Simulation summary

Q: What does r2SCAN+rVV10 give for the reaction BH2* → BH* + H* (decomposition of an adsorbed fragment; the group's H moves to a surface Si atom that is three or more bonds from its site, and its B atom bonds to a surface Si atom that is two bonds from its site) at the two atoms of one dimer (Si-BH2 and Si-H) on Si(001)-(2×1), bare except at the reaction site (2.36 nm² cell) (remark: not checked against measurements; a bare dimer is flat rather than buckled in some state; the surface rearranged as it relaxed)?
A: The reaction energy is -0.60 eV and the reaction energy (to the product, at the best site found) is -0.77 eV.

Q: What does optB88-vdW//rev-vdW-DF2 give for CHCN(a) → CH(a) + CN(a) on the cobalt (0001) surface (remark: not checked against measurements)?
A: The reaction energy (each species adsorbed separately) is -0.41 eV.

Q: What does RPBE//rev-vdW-DF2 give for MoOCl$_3$* dissociation to MoOCl$_2$* + Cl* at the (321) surface of molybdenum (remark: this method puts whole depositions too far uphill)?
A: The reaction energy (each species adsorbed separately) is -0.92 eV.

Q: What does r2SCAN+rVV10//rev-vdW-DF2 give for SiH$_2$N(C(CH$_3$)(NCH$_3$))(CH$_3$)* → Me-amd* + SiH$_2$* on the Ru(0001) surface (Me-amd: N,N'-dimethylacetamidinate) (remark: not checked against measurements)?
A: The reaction energy (each species adsorbed separately) is -0.17 eV.

Task: estimate the r2SCAN+rVV10 result for the reaction Al-O + H2O → Al-OH + H-O of one molecule with one Al-O bond in Al$_2$O$_3$ in the amorphous state (at one 1.72 Å bond picked for a low transition state, with the attacked Al bonded to 4 O, and the leaving O to 3 Al at angles of 127° and 148° to the bond) (remark: this method missed its lab check on reaction energies; a learned potential made the glass; other bonds change too; the search is unsure in glasses with a metal; the attacked bond doesn't fully break; includes a lasting rearrangement of the glass).
Answer: reaction energy (from the free gas and the empty glass, negative if favourable) -1.00 eV

Task: estimate the rev-vdW-DF2//r2SCAN+rVV10 result for the reaction O-H* + Ta(NtBu)(NMe2)3 → O-Ta(NtBu)(NMe2)2* + HNMe2 (Ta(NtBu)(NMe2)3 = (tert-butylimido)tris(dimethylamido)tantalum) on methylated amorphous SiO2 (a model of SiOCH), with 2.8 Si-CH3 and 1.4 OH per nm² (1.45 nm² cell) (remark: not checked against measurements; one patch of a glass that a learned potential made; the slab may have a lower form).
Answer: reaction energy (from the separated reactants to the adsorbed products) -1.93 eV, reaction energy (from the separated reactants to the separated products) -1.36 eV and desorption energy of the gaseous product 0.57 eV

Q: What does optB88-vdW//rev-vdW-DF2 give for the decomposition of chemisorbed or physisorbed CH$_3$NH$_2$ to surface-bound CH$_2$NH$_2$ and H on N/Ti-terminated TiN(100) (remark: not checked against measurements)?
A: The reaction energy (each species adsorbed separately) is 0.99 eV.

Q: What does optB88-vdW//rev-vdW-DF2 give for N–O bond scission of NO* to N* + O* over Ir(111) (remark: not checked against measurements)?
A: The reaction energy (each species adsorbed separately) is -1.04 eV.

Q: What does rev-vdW-DF2 give for the reaction SiH2N(C(CH3)(NCH(CH3)2))(CH(CH3)2)* → SiHN(C(CH3)(NCH(CH3)2))(CH(CH3)2)* + H* on Co/Si-terminated CoSi(100) (remark: not checked against measurements)?
A: The reaction energy (each species adsorbed separately) is 0.16 eV.

Q: What does optB88-vdW//rev-vdW-DF2 give for CH$_3$CH* dissociation to CH$_3$C* + H* at the (211) surface of rhodium (remark: not checked against measurements)?
A: The reaction energy (each species adsorbed separately) is -0.49 eV.

Task: estimate the r2SCAN+rVV10 result for the reaction O-H* + Ru(EtCp)(NC4H4) → O-Ru(NC4H4)* + EtCpH (Ru(EtCp)(NC4H4) = (ethylcyclopentadienyl)(pyrrolyl)ruthenium) on amorphous Ta$_2$O$_5$ with 4.7 OH/nm² (1.27 nm² cell) (remark: not checked against measurements; one patch of a glass that a learned potential made; the slab has a lower form).
Answer: reaction energy (from the separated reactants to the adsorbed products) -0.45 eV, reaction energy (from the separated reactants to the separated products) 1.14 eV and desorption energy of the gaseous product 1.59 eV

Task: estimate the r2SCAN+rVV10//rev-vdW-DF2 result for the reaction Al(N(CH3)2)Cl2* → AlCl2* + N(CH3)2* on Al-terminated Al3Ti(110) (remark: this method puts whole depositions too far uphill).
Answer: reaction energy (each species adsorbed separately) 0.37 eV